DFT results

- thallium actinium copper selenide (TlAc2CuSe4) (Cmcm): r2SCAN+rVV10 ΔE_f -1.55 eV atom⁻¹
- Li3CrV2O6 (C2/m): r2SCAN+U ΔE_f -2.46 eV atom⁻¹
- intermetallic RhTl (P6_3/mmc): r2SCAN ΔE_f 0.19 eV atom⁻¹
- sodium rhodium titanium oxide (Na2RhTiO6) (R3): r2SCAN ΔE_f -1.80 eV atom⁻¹
- yttrium platinum iodide (Y6PtI10) (P-1), NSP calculation: r2SCAN+rVV10 ΔE_f -1.49 eV atom⁻¹
- thallium mercury sulfide (Tl2HgS2) (Ibam), NSP calculation: r2SCAN+rVV10 ΔE_f -0.25 eV atom⁻¹
- potassium yttrium manganese telluride (K2Y3Mn2Te8) (P-3m1): PBE ΔE_f -0.96 eV atom⁻¹
- intermetallic Ta3Re2Ir (P-3m1): PBE ΔE_f -0.35 eV atom⁻¹
- LiYSe2 (R-3m): r2SCAN+rVV10 ΔE_f -1.96 eV atom⁻¹
- lithium zirconium sulfide (Li2ZrS3) (C2/c): r2SCAN ΔE_f -1.71 eV atom⁻¹
- zirconium vanadium selenide (ZrVSe2) (P-3m1): r2SCAN ΔE_f -1.19 eV atom⁻¹
- W2IrB2 (Immm): PBE ΔE_f -0.32 eV atom⁻¹
- LiSrIrIn4 (P4/mmm): r2SCAN ΔE_f -0.34 eV atom⁻¹
- tantalum ruthenium carbide (Ta4RuC3) (R-3m): PBE ΔE_f -0.51 eV atom⁻¹
- rubidium hexafluorotantalate(V) (R-3): r2SCAN+rVV10 ΔE_f -3.55 eV atom⁻¹
- cesium bismuth sulfide (CsBiS2) (R-3m): r2SCAN+rVV10 ΔE_f -0.94 eV atom⁻¹